First-principles data

gas-phase reaction Ru(EtCp)(dmpd) + HF → Ru(dmpd)F + EtCpH, dmpd: 2,4-dimethylpentadienyl / CCSD(T)//PBE0-D3(BJ) (remark: not checked against measurements) / ΔH(298 K) of reaction: 228.6 kJ/mol
gaseous GeBr⁻, triplet, anion of: bromogermylidyne radical / ωB97X-D3(BJ) / Ge partial atomic charge (Hirshfeld): -0.55 e / Br partial atomic charge (Hirshfeld): -0.45 e / Ge Hirshfeld spin population: 1.85 / Br Hirshfeld spin population: 0.15
amorphous Al2O3 surface with an OH density of 7.2 nm⁻², HfCl4 adsorbed on a full inhibitor layer of acetic acid (bound by AcOH + OH* → C2H3O2* + H2O; 5.4 per nm²), less one molecule per cell,, surface cell area 1.11 nm² / rev-vdW-DF2//r²SCAN+rVV10 (remark: not checked against measurements; includes a rearrangement of the surface; one patch of a glass that a learned potential made; the reference layer relaxed to a lower form; the slab has a lower form) / molecular adsorption energy (negative if bound): -1.43 eV
dissociation of adsorbed SiF2I into adsorbed SiFI and an adsorbed F atom on Si-terminated IrSi(011) (axes b < a < c) / optB88-vdW//rev-vdW-DF2 (remark: the same calculation in rev-vdW-DF2 missed its lab check) / activation barrier relative to the adsorbed reactant: 0.49 eV